According to r2SCAN, Hf2 N2 O1 (P1, triclinic) has a me* (DOS) of 0.67 m_e, a NC (300 K) of 1.4e+19 cm^-3, an energy of the next conduction band above the lowest one of 0.67 eV, a hole effective mass mp* of 1.9 m_e, a mh* (DOS) of 3.0 m_e and an effective density of states in the valence band at 300 K of 1.3e+20 cm^-3.